Simulation summary

DFT-HSE06 run on beta-Ga2O3 (space group C2/m), interstitial Zn, charge +2 finished: shortest Zn–O interatomic distance = 1.84 Å, Zn–O stretching force constant for the nearest O atom = 14.7 eV/Å², d(Zn–O) for the 2nd–3rd nearest O atoms = 1.92 Å, bond-stretching force constant between zinc and each of its 2nd to 3rd closest oxygen atoms = 8.8 eV/Å², 4th shortest Zn–O interatomic distance = 2.23 Å, bond-stretching force constant k between Zn and its 4th closest O atom = 0.7 eV/Å²